compound, space group, method, computed VBM–CBM gap [eV]
K₃Ir₂H₉, R-3c, HSE06, 3.69
stannite silver zinc tin sulfide, -, DD-r²SCANH with spin-orbit coupling, 1.54
Be₂SiC₂, P4₂/nmc, DD-r²SCANH, 2.05
CaRh2Ga2, I4/mmm, r²SCAN, 0.00
La5Zn3P3O5Br2, R-3m, r²SCAN+rVV10, 1.42
LiPa3O8, I4/mmm, r²SCAN, 2.88
YWO₄, Cmmm, HSE06, 2.07
Li₂TiN₂, Pmma, r²SCAN, 1.89